Within ωB97M-V//r²SCAN+rVV10, the reaction [C6H6N]* + InMe3 → Me* + [C6H6N]InMe2 (InMe3 = trimethylindium) at a full inhibitor layer of aniline (bound by aniline + OH* → C6H6N* + H2O; 4.2 per nm²), less one molecule per cell, on amorphous HfO2 surface with an OH density of 6.7 nm⁻² (1.19 nm² supercell) (remark: not checked against measurements; one patch of a glass that a learned potential made) is found to have a net reaction energy with reactants and products at infinite separation of 1.09 eV.